Computed values

orthorhombic KInS (potassium indium sulfide) [Cmcm, #63] / HSE06 / computed energy band gap 0.78 eV
orthorhombic HfRuGe (hafnium ruthenium germanide) [Pnma, #62], +0.5% isotropic strain within the (100) plane / r2SCAN / computed energy band gap 0.00 eV
monoclinic BaPbIn₄O₈ (barium lead indium oxide) [Pm, #6] / HSE06 / computed energy band gap 3.37 eV
cubic LaCu₃O₄ (lanthanum copper oxide) [Pm3̄n, #223] / PBEsol+DMFT / computed energy band gap 0.00 eV
monoclinic BaVO₃ (barium vanadium oxide) [P2₁/m, #11] / r2SCAN / computed energy band gap 0.58 eV
Mg3WPt12 [P4/mmm] / HSE06 / computed energy band gap 0.00 eV
trigonal Fe₅Pd intermetallic [P3̄m1, #164] / HSE06 / computed energy band gap 0.00 eV
orthorhombic Ga₃AlPSb₃ [Pmm2, #25] / HSE06 / computed energy band gap 0.78 eV
orthorhombic Ag₂CdSnS₂Se₂ [Ama2, #40] / r2SCAN / computed energy band gap 0.00 eV
Mn2GeCl6 [C2/m], spins 90° spiral / HSE06 / computed energy band gap 4.71 eV
tetragonal Y₂TaNbSn₂ intermetallic [P4̄m2, #115] / HSE03 / computed energy band gap 0.00 eV
rhombohedral W₂ZnC (tungsten zinc carbide) [R3̄m, #166] / HSEsol+SOC / computed energy band gap 0.00 eV
tetragonal SrMg₂Cu₂ intermetallic [I4/mmm, #139] / rev-vdW-DF2 / computed energy band gap 0.00 eV
monoclinic PdCoNi₂B₄ (palladium cobalt nickel boride) [Pm, #6] / PBEsol / computed energy band gap 0.00 eV
monoclinic Co₂Ag₂Ir₃ intermetallic [Cm, #8], +1.6% isotropic strain within the (001) plane / r2SCAN / computed energy band gap 0.00 eV
triclinic C₆H₂₂Br₄N₂Sn [P1̄, #2], cell parameters taken from C₆H₂₂Cl₄N₂Sn / rVV10 / computed energy band gap 3.66 eV